First-principles data

Crystal	Space group	Functional	Remark	Result
Ti3Cr2Ge3	No. 193	r2SCAN	-	Weiss constant θ -449 K
Cu2Br3F	No. 12	r2SCAN+U+rVV10	-	Weiss constant θ -122 K
EuCdPb	No. 186	r2SCAN+U	-	Weiss constant θ -17 K
Ti2VIr	No. 123	r2SCAN	-	Weiss constant θ 56 K
YMnAl5	P4/mmm	r2SCAN	With all its spins parallel, the crystal lies 35 meV per spin above this order in r2SCAN, which is far less than in the model. So its spins don't follow the model, and none of these values can be relied on	Weiss constant θ -111 K; highest magnon speed 48 km/s
Ba4TiRu3O12	No. 166	r2SCAN	-	Weiss constant θ -276 K
Na2MnI5	No. 8	r2SCAN	-	Weiss constant θ 14 K
Ba4SrIn2	No. 166	r2SCAN	-	Weiss constant θ 31 K